DFT results

When InSc₃O₆ (Cm) is calculated with HSE06, the calculated VBM–CBM gap is 5.21 eV.
We ran r2SCAN on BeMg₃S₂Se₂ (R3m) ((101̄0) biaxial strain, ε = -0.75%) and found that its directionally averaged hole effective mass (harmonic mean) is 0.671 m0, its total energy per atom referenced to zero strain is 0.703 meV/atom and its average of the two in-plane principal stresses (tension taken as positive) is -0.657 GPa.
When Zr₄MnCu (P4/mmm) is calculated with SCAN+rVV10, the D(E) averaged from about 0.2 eV below to about 0.2 eV above EF is 0.805 states/eV per atom.
When Al2TaC2 (Immm) (at 4.5 GPa) is calculated with HSE06, the D(E) averaged from about 0.2 eV below to about 0.2 eV above EF is 0.240 states/eV per atom.
When Y₃Ni₂MnAl₃ (P6̄2m) is calculated with PBEsol+DMFT, the calculated VBM–CBM gap is 0.00 eV.
When KMgBiI₆ (P312) is calculated with PBEsol, the GH is 4.44 GPa, the Hill Young's modulus EH is 11.74 GPa, the c11 is 24.17 GPa, the c12 is 12.62 GPa and the c13 is 7.78 GPa.
When TaTiAlMo₅ (I4mm) is calculated with r2SCAN, the ρ_calc is 9.636 g/cm³, the mean nearest-neighbor separation is 2.724 Å, the cell parameter a is 4.446 Å, the unit cell dimension c is 12.82 Å and the mean bond length between the Al site and its 8 nearest neighbours is 2.766 Å.
We ran r2SCAN on VMoNi8 (P4/m) (+1.6% uniaxial strain along [100], other dimensions held) and found that its D(E) averaged from about 0.2 eV below to about 0.2 eV above EF is 1.127 states/eV per atom, its total energy per atom referenced to zero strain is 2.913 meV/atom and its axial stress under uniaxial loading (tensile positive) is 5.191 GPa.
When Sn₂Si₄C₅Ge (Pmm2) (under 10 GPa) is calculated with PBEsol, the D(E) averaged from about 0.4 eV below to about 0.4 eV above EF is 0.092 states/eV per atom.
When Fe₆In₂N (P4/mmm) is calculated with PET-OMat-S (machine-learned potential) (remark: without LO-TO splitting), the highest optical phonon frequency at Γ is 501 cm⁻¹.
When V₂MoIr₉ (P4/mmm) is calculated with r2SCAN, the ρ_calc is 19.02 g/cm³, the mean nearest-neighbor separation is 2.693 Å, the cell parameter a is 3.829 Å, the unit cell dimension c is 11.48 Å and the mean bond length between the Mo site and its 12 nearest neighbours is 2.717 Å.
When Y4CoNi3Sn2 (Cm) is calculated with r2SCAN, the D(E) averaged from about 0.2 eV below to about 0.2 eV above EF is 0.651 states/eV per atom.
We ran HSE06+D3(BJ) on C₈H₁₂O₄ (P1̄) (under 6 GPa) and found that its calculated VBM–CBM gap is 4.84 eV.
When SrFeCr₂O₈ (P3̄m1) (uniaxial strain ∥ [112̄0]: -1%) is calculated with mTASK, the D(E) averaged from about 0.4 eV below to about 0.4 eV above EF is 0.262 states/eV per atom, the spin polarization ratio near the Fermi energy is -99.96 % and the highest spin magnetic moment among all atomic sites is 4.130 μ_B.
We ran r2SCAN on MnFe₃PtNi₃ (Cm) (remark: not the ground state) and found that its D(E) averaged from about 0.2 eV below to about 0.2 eV above EF is 0.876 states/eV per atom, its spin polarization ratio near the Fermi energy is -66.22 % and its highest spin magnetic moment among all atomic sites is 3.709 μ_B.
When LiZrPdIn (P4̄3m) is calculated with r²SCAN+rVV10, the D(E) averaged from about 0.4 eV below to about 0.4 eV above EF is 0.291 states/eV per atom.
When La₃IrNi₂Pb₃ (P6̄2m) ((0001) biaxial strain, ε = -1.5%) is calculated with PET-MAD-S 1.6 (machine-learned potential), the mean atomic volume is 23.5 Å^3/atom.
We ran LAK on CrNbF₆ (P4/mmm) (nonmagnetic calculation) (remark: doubtful: it includes the strain energy of another functional's geometry) and found that its total energy with respect to the ferromagnetically initialized calculation is 3287 meV per Cr atom.
When Mg2Pd6B (Fm-3m) (-1.5% uniaxial strain along [110]) is calculated with MS-PBEl, the calculated VBM–CBM gap is 0.00 eV.
When C₉H₅N (P1̄) ((010) biaxial strain, ε = -1.5%) is calculated with HSE06+D3(BJ), the calculated Eg^dir is 3.916 eV.
When Y₅ScAl₂O₂ (Amm2) is calculated with SOGGA, the D(E) averaged from about 0.2 eV below to about 0.2 eV above EF is 0.742 states/eV per atom.
We ran HSE06 on CaCoNiGe₂ (I4̄m2) (-3% biaxial strain in (001), no Poisson relaxation) and found that its calculated VBM–CBM gap is 0.00 eV.
When BaNbB4 (P6/mmm) is calculated with PET-OMat-S (machine-learned potential), the c44 is 124.1 GPa, the Poisson's ratio νH in the Hill approximation is 0.124, the longitudinal wave speed cL in a polycrystal is 7.636 km s⁻¹, the S-wave velocity of the polycrystalline material is 5.003 km s⁻¹ and the Debye temperature derived from elastic moduli is 710.7 K.
We ran MACE-MPA-0 (machine-learned potential) on Nb₃WMo₃ (Fmm2) (uniaxial strain ∥ [010]: -0.75%) and found that its mean atomic volume is 16.7 Å^3/atom.
When NaBaHfNbO₆ (F4̄3m) is calculated with r2SCAN (remark: doubtful), the directionally averaged hole effective mass (harmonic mean) is 1.480 m0.
We ran r2SCAN on NbW2Pt2Al4 (C222) and found that its mean atomic volume is 15.5 Å^3/atom.
We ran OFR2 on MgCd3Zn6S10 (Pm) and found that its directionally averaged hole effective mass (harmonic mean) is 0.528 m0.
When Sn₃ZnO₄ (Amm2) is calculated with r²SCAN+rVV10, the formation energy per atom is -1.37 eV/atom.
When La₃Al₁₅Ge₅O₃₇ (Cc) is calculated with SCAN+rVV10 (remark: doubtful: it includes the strain energy of another functional's geometry), the formation energy per atom is -3.02 eV/atom.
We ran r2SCAN on Al₃AuO₆ (P1̄) (under 2 GPa) and found that its mean atomic volume is 9.9 Å^3/atom.
We ran r²SCAN+SOC on RhSn₄ (P3₁21) ((112̄0) biaxial strain, ε = +2%) and found that its D(E) averaged from about 0.4 eV below to about 0.4 eV above EF is 0.305 states/eV per atom.
When Sc₂Co₂Al (Immm) is calculated with OFR2, the D(E) averaged from about 0.2 eV below to about 0.2 eV above EF is 0.813 states/eV per atom.